First-principles data

Compound; System; Theory; Average Ti–Cl bond length [angstrom]; Average Ti–N bond length [angstrom]; Shortest intermolecular H···H distance [angstrom]; Shortest intermolecular chlorine–hydrogen contact distance [angstrom]; Shortest intermolecular C···C distance [angstrom]
solid Ti(hmds)2(NMe2)Cl; molecular crystal, space group P21/c, 8 formula units per primitive cell, hypothetical packing copied from the Zr analogue; rev-vdW-DF2; 2.287; 1.917; 2.14; 2.82; 3.36